Calculated properties

Q: What does r2SCAN+rVV10 give for the reaction Si-C + H2O → Si-OH + H-C of one molecule with one Si-C bond in Si32C16O48H32 model of organosilicate glass (SiCOH) in which one bridge in four is CH2 (at one 1.87 Å bond picked for a low product, with the attacked Si bonded to 2 O and 2 C, and the leaving C to 2 H and 2 Si at angles of 107°, 111° and 116° to the bond, with the molecule beside it, before it reacts) (remark: the glass is a bond-switching model)?
A: The atoms-in-molecules (AIM) charge on the Si undergoing attack is 3.03 e, the AIM charge on the departing carbon atom is -1.46 e, the Bader charge on the O atom of the molecule is -1.24 e and the AIM charge on the hydrogen atom being transferred is 0.61 e.